Simulation summary

- monoclinic zirconium(IV) oxide, Co at the Zr position, charge 0, spin 5/2, about C1 symmetry, nucleus: O with 3 Zr at 2.13 to 2.30 Å and 1 Co at 2.15 Å, 2.15 Å from the atom with the most spin: r2SCAN on HSE06 geometries (remark: in a test radical the isotropic part was over 25% off the all-electron value) isotropic ¹⁷O hyperfine coupling a -9.61 MHz, axial ¹⁷O hyperfine coupling b (A∥ = a + 2b) -2.62 MHz